| formula | space group | case | method | remark | result |
|---|---|---|---|---|---|
| VAcO4 | P2_1/c, monoclinic | - | DFT-r2SCAN | - | largest eigenvalue of κ_lat (r2SCAN, phonon BTE, T = 600 K) 1.27 W/mK |
| WNb2La2SrO12 | C2/c, monoclinic | temperature: 600 | DFT-r2SCAN | - | largest eigenvalue of κ_lat (r2SCAN, phonon BTE, T = 600 K) 1.23 W/mK; average LTC at 600 K excluding isotope scattering, from r2SCAN Boltzmann transport calculations 1.18 W/mK; r2SCAN BTE 4ph share of heat-carrying phonon scattering at T = 600 K 24.8 %; mean free path above which phonons carry half of the heat at 600 K (Boltzmann transport, r²SCAN) 1.3 nm; lattice thermal conductivity along the a axis at 600 K from the Boltzmann transport equation with r2SCAN 1.13 W/mK; r2SCAN lattice thermal conductivity κL in the b direction at 600 K from the phonon Boltzmann equation 1.19 W/mK |
| HfMgLa2O6 | P2_1/c, monoclinic | temperature: 600 | DFT-r2SCAN | - | largest eigenvalue of κ_lat (r2SCAN, phonon BTE, T = 600 K) 2.36 W/mK; average LTC at 600 K excluding isotope scattering, from r2SCAN Boltzmann transport calculations 2.24 W/mK; r2SCAN BTE 4ph share of heat-carrying phonon scattering at T = 600 K 8.7 %; mean free path above which phonons carry half of the heat at 600 K (Boltzmann transport, r²SCAN) 26.3 nm; lattice thermal conductivity along the a axis at 600 K from the Boltzmann transport equation with r2SCAN 2.34 W/mK; r2SCAN lattice thermal conductivity κL in the b direction at 600 K from the phonon Boltzmann equation 2.00 W/mK |
| NbAlBe2O6 | R-3, rhombohedral | temperature: 600 | DFT-r2SCAN | - | largest eigenvalue of κ_lat (r2SCAN, phonon BTE, T = 600 K) 7.45 W/mK; average LTC at 600 K excluding isotope scattering, from r2SCAN Boltzmann transport calculations 7.03 W/mK; r2SCAN BTE 4ph share of heat-carrying phonon scattering at T = 600 K 7.0 %; mean free path above which phonons carry half of the heat at 600 K (Boltzmann transport, r²SCAN) 16.5 nm; lattice thermal conductivity along the a axis at 600 K from the Boltzmann transport equation with r2SCAN 7.45 W/mK; r2SCAN lattice thermal conductivity κL in the b direction at 600 K from the phonon Boltzmann equation 7.45 W/mK |
| orthorhombic Sr2Ge | Pnma, orthorhombic | - | DFT-r2SCAN | - | largest eigenvalue of κ_lat (r2SCAN, phonon BTE, T = 600 K) 0.75 W/mK; average LTC at 600 K excluding isotope scattering, from r2SCAN Boltzmann transport calculations 0.71 W/mK; r2SCAN BTE 4ph share of heat-carrying phonon scattering at T = 600 K 16.0 %; mean free path above which phonons carry half of the heat at 600 K (Boltzmann transport, r²SCAN) 5.0 nm; lattice thermal conductivity along the a axis at 600 K from the Boltzmann transport equation with r2SCAN 0.69 W/mK; r2SCAN lattice thermal conductivity κL in the b direction at 600 K from the phonon Boltzmann equation 0.70 W/mK |
| B-Nb2O5 | C2/c | - | DFT-r2SCAN | - | largest eigenvalue of κ_lat (r2SCAN, phonon BTE, T = 600 K) 4.58 W/mK |
| Cr2SiO5 | I4_1/amd, tetragonal | temperature: 600 | DFT-r2SCAN | without scattering by spins | largest eigenvalue of κ_lat (r2SCAN, phonon BTE, T = 600 K) 14.87 W/mK; average LTC at 600 K excluding isotope scattering, from r2SCAN Boltzmann transport calculations 12.18 W/mK; lattice thermal conductivity along the a axis at 600 K from the Boltzmann transport equation with r2SCAN 14.87 W/mK; r2SCAN lattice thermal conductivity κL in the b direction at 600 K from the phonon Boltzmann equation 14.87 W/mK; c-axis κ_lat at 600 K from first-principles Boltzmann transport (r²SCAN) 6.67 W/mK |
| stishovite (SiO2) | P42/mnm | temperature: 600 | DFT-r2SCAN | - | largest eigenvalue of κ_lat (r2SCAN, phonon BTE, T = 600 K) 50.95 W/mK; average LTC at 600 K excluding isotope scattering, from r2SCAN Boltzmann transport calculations 35.14 W/mK; r2SCAN BTE 4ph share of heat-carrying phonon scattering at T = 600 K 6.0 %; mean free path above which phonons carry half of the heat at 600 K (Boltzmann transport, r²SCAN) 14.0 nm; lattice thermal conductivity along the a axis at 600 K from the Boltzmann transport equation with r2SCAN 26.75 W/mK; r2SCAN lattice thermal conductivity κL in the b direction at 600 K from the phonon Boltzmann equation 26.75 W/mK |